Computed values

We ran WC on Cu2MnSn (Cmcm) ((100) biaxial strain, ε∥ = -2.25%, ε⊥ = 0) and found that its magnetization M is 0.85 μ_B/atom. In the lab, unstrained Cu2MnSn (Fm-3m) shows a saturation moment per atom of 1.02 μB.
We ran HSE06@PBE on ordered W0.25Mo0.75S2 (Pmm2) ((001) biaxial strain, ε∥ = +2.4%, ε⊥ = 0) and found that its calculated energy band gap is 1.40 eV.